First-principles data

Within PBE+D3(BJ), InTe [C2/m] (at p = 1.5 GPa) is found to have a lattice constant a of 12.74 Å, a lattice constant b of 4.372 Å, a lattice constant c of 4.372 Å, a density of 7.041 g/cm³, a mean distance to the nearest neighbour of 2.891 Å and a mean distance from the Te site to its 3 nearest neighbours of 3.032 Å. Experiment gives InTe (I4/mcm) at ambient pressure a density of 6.29 g/cm³ (298 K).

Within r2SCAN, beta-ZrSi [Cmcm] is found to have a formation energy of -0.98 eV/atom. In experiments on ZrSi (orthorhombic), the formation enthalpy is -35.4 kcal/mol.